Computed values

r²SCAN+rVV10 predicts that Ni2Al5 (I4/mmm) (+1.2% uniaxial strain along [110]) has a N(E) within ~0.2 eV of E$_F$ of 0.303 states/eV per atom.

optB88-vdW predicts that WSeTe (P-6m2) has a formation energy from the elements of -0.2 eV atom⁻¹.

r2SCAN gives CdO$_6$Sn$_2$Zn (R3, No. 146) (uniaxial [11-20] strain of -0.5%) an average lateral strain of 0.186 %.

PBE gives pre-perovskite O$_3$PbTi ((001)-plane biaxial strain: +3%) a theoretical minimum vertical band gap of 2.522 eV.

WC predicts that BIn$_5$N$_6$ (R3, No. 146) (remark: doubtful: it includes the strain energy of another functional's geometry) has a formation energy from the elements of -0.2 eV atom⁻¹.

EAM (force field) predicts that Au$_3$Cu$_4$ (Imm2, No. 44) ((001)-plane biaxial strain: +1%) (remark: doubtful: it relaxed to a cell whose proportions differ from the given one's by over 8%) has an elastic strain energy of 1.644 meV per atom and a mean biaxial stress (tension positive) of 1.960 GPa.

PET-MAD-S 1.6+D3(BJ) (machine-learned potential) predicts that SSeW (P-3m1, No. 164) (uniaxial [1-100] strain of +2.4%) has a lowest zone-centre optic mode frequency (negative when imaginary) of 15.73 1/cm.

r2SCAN gives gamma-CuBr (F-43m) (+1% biaxial strain in the (111) plane) a lowest zone-centre optic mode frequency (negative when imaginary) of 125.6 1/cm.

PBEsol predicts that CsI$_2$Rb (P4/mmm, No. 123) has a C$_{33}$ of 26.97 GPa, a C$_{44}$ of 6.59 GPa, a Poisson's ratio (Voigt–Reuss–Hill average) of 0.250, an aggregate compressional wave velocity V$_P$ of 2.306 km/s, a polycrystalline transverse sound velocity of 1.331 km/s and a Debye temperature Θ$_D$ from the average sound velocity of 124.7 K.

PBEsol gives Ag$_2$Cd$_3$Cu$_7$ (P-4m2, No. 115) (remark: doubtful) a N(E) within ~0.4 eV of E$_F$ of 0.309 states/eV per atom.

PBE predicts that Er$_4$Mn$_3$Sn$_8$ (Pmm2, No. 25) has a formation energy from the elements of -0.2 eV atom⁻¹.

LDA predicts that La$_2$NiO$_6$Ti (P4/mmm, No. 123) (remark: doubtful: it includes the strain energy of another functional's geometry) has a formation energy from the elements of -3.1 eV atom⁻¹.

TPSS gives SrSnS3 (Amm2) a theoretical band-gap energy of 0.0 eV.

optB88-vdW predicts that SSeSn (R3m, No. 160) has a N(E) within ~0.2 eV of E$_F$ of 0.410 states/eV per atom and an average band velocity magnitude at E$_F$ of 5.394 10⁵ m/s.

PBEsol predicts that Ga$_4$InN$_5$ (R-3m, No. 166) (+1% (0001) biaxial strain, out-of-plane dimension fixed) has a m$_e$* of 0.22 m_e.

LDA gives AlLuO$_3$ (R-3, No. 148) a crystal density of 7.824 g/cc, a mean NN distance of 1.938 angstrom, a lattice parameter a of 5.120 angstrom, a c of 14.02 angstrom and a mean distance between the lutetium site and the 6 closest atoms of 2.210 angstrom. Experiment gives AlLuO3 (perovskite, Pnma) a density of 8.34 g/cm³ (single crystal).

PBE gives GeMoSi (I4mm, No. 107) (remark: without LO-TO splitting) a highest Γ-point phonon frequency of 349 1/cm.

PBEsol gives CoNi2Al (R-3m) a crystal density of 7.532 g/cc, a mean NN distance of 2.460 angstrom, a lattice parameter a of 2.566 angstrom, a c of 23.58 angstrom and a mean distance between the nickel site and the 12 closest atoms of 2.513 angstrom.

PBEsol gives Cd2STe (P3m1) a lowest zone-centre optic mode frequency (negative when imaginary) of 27.35 1/cm.

PBE predicts that Cl$_3$K$_2$Na (P-3m1, No. 164) ((0001)-plane biaxial strain: -0.75%) has an elastic strain energy of 0.665 meV per atom and a mean biaxial stress (tension positive) of -0.240 GPa.

PET-OMat-S (machine-learned potential) gives Fe$_4$PbSi$_3$ (R3, No. 146) a bulk elastic modulus of 129 GPa.

GFN1-xTB (tight binding) gives Ge$_2$Si$_5$ (Cm, No. 8) (under 2 GPa) a theoretical minimum vertical band gap of 0.633 eV.

PBE gives KLiO$_6$Ta$_2$ (R32, No. 155) (remark: doubtful: it includes the strain energy of another functional's geometry) a formation energy from the elements of -2.6 eV atom⁻¹.

r2SCAN predicts that N$_5$Sc$_4$Y (I4/mmm, No. 139) (remark: doubtful) has a lowest zone-centre optic mode frequency (negative when imaginary) of 113.9 1/cm.

LDA predicts that a 2D slab of OSn has an ionization potential (IP) of 5.7 eV.

PBEsol gives PbS$_4$Sc$_2$ (Pnma, No. 62) ((001)-plane biaxial strain: -1.2%) a m$_e$* of 0.67 m_e.

PBE gives O$_4$VW (Cmmm, No. 65) a formation energy from the elements of -2.1 eV atom⁻¹.

LAK predicts that Sn2Pb4Se3Te3 (Cm) (remark: doubtful: it includes the strain energy of another functional's geometry) has a formation energy from the elements of -0.4 eV atom⁻¹.

PET-OMat-S+D3(BJ) (machine-learned potential) gives InLuO$_8$Ta$_2$ (P2, No. 3) ((001)-plane biaxial strain: +3%) an elastic strain energy of 17.86 meV per atom and a mean biaxial stress (tension positive) of 7.408 GPa.

PBEsol gives CoGa$_5$In$_5$La$_2$ (I-4m2, No. 119) ((100)-plane biaxial strain: -0.5%) a N(E) within ~0.4 eV of E$_F$ of 0.386 states/eV per atom.

MS2 gives wurtzite InSb a formation energy from the elements of -0.1 eV atom⁻¹. Experimentally, InSb (cubic, F-43m) has a formation enthalpy of -30.5 kJ/mol (298 K).

SevenNet-l3i5 (machine-learned potential) gives HfMo$_2$N$_5$Nb$_2$ (I4mm, No. 107) (remark: without LO-TO splitting) a highest Γ-point phonon frequency of 611 1/cm.